Simulation summary

Q: What does BEEF-vdW on rescaled rev-vdW-DF2 geometries give for an adsorbed layer of atomic nitrogen on the Al/Ir-terminated IrAl(110) surface (5.9 N atoms/nm²) (remark: the same calculation in rev-vdW-DF2 missed its lab check on pure metals; the layer reconstructs the surface, and other reconstructions may be lower; metastable, as a structure with two adatoms bonded lies lower)?
A: The layer adsorption energy per N atom, referenced to NH3(g) minus 3/2 H2(g), exothermic negative is 1.34 eV.